DFT results

* ordered Ge0.5Si0.5O2 (space group P3121, #152): G₀W₀@r²SCAN calculated E_g (G0W0) 8.20 eV
* Cs4NbAsS3 (space group P1): G₀W₀@r²SCAN calculated E_g (G0W0) 3.18 eV
* BiCdSbO6 (space group P312, #149): G₀W₀@r²SCAN calculated E_g (G0W0) 2.41 eV
* Ba3AlHO4 (space group I4/mcm, #140): G₀W₀@r²SCAN calculated E_g (G0W0) 5.88 eV
* Ga3Mo2S7 (space group P-6, #174): G₀W₀@r²SCAN calculated E_g (G0W0) 2.06 eV
* BaSn2O5 (space group P-1, #2): G₀W₀@r²SCAN calculated E_g (G0W0) 4.88 eV
* NaSi3BO8 (space group P21, #4): G₀W₀@r²SCAN calculated E_g (G0W0) 9.25 eV
* GaOF (space group Pmmn, #59): G₀W₀@r²SCAN calculated E_g (G0W0) 5.76 eV
* Ge3Se5F2 (space group P-1, #2): G₀W₀@r²SCAN calculated E_g (G0W0) 2.87 eV
* RbKSe2 (space group P-62m): G₀W₀@r²SCAN calculated E_g (G0W0) 3.20 eV
* Sr4Nd4Ga3AlO16 (space group C2, #5), against: CdTe: G₀W₀@r²SCAN (remark: 4f levels left out) calculated E_g (G0W0) 5.88 eV
* Ga2S3 (gallium(III) sulfide) (space group R-3m, #166): G₀W₀@r²SCAN calculated E_g (G0W0) 1.15 eV; vs measured: Ga2S3 (Cc): band gap 3.2 eV
* SrHf(BO3)2 (space group R-3c, #167): G₀W₀@r²SCAN calculated E_g (G0W0) 8.26 eV
* AlAsO4 (aluminum arsenate) (space group R-3, #148): G₀W₀@r²SCAN calculated E_g (G0W0) 5.38 eV
* V2Mo2O11 (space group C2): G₀W₀@r²SCAN calculated E_g (G0W0) 2.52 eV
* Sr3GeSi2O9 (space group C2/c, #15): G₀W₀@r²SCAN calculated E_g (G0W0) 7.35 eV